Calculated properties

## zinc-blende silicon carbide, Cl-for-C substitution, 3C polytype, charge +2, spin 1/2, about Td symmetry, nucleus: C with 4 Si at 1.87 to 1.89 Å, 3.57 Å from the atom with the most spin, mean of 6 alike
DFT-HSE06 results
remark: the cell is far too small for this state
A(¹³C) principal value (smallest in magnitude): 18.3 MHz
¹³C hyperfine principal value A2 (intermediate in magnitude): 18.4 MHz
largest-magnitude principal component of the carbon-13 HFC tensor: 18.4 MHz
part of the ¹³C hyperfine constant a_iso due to core-electron spin polarization: 0.59 MHz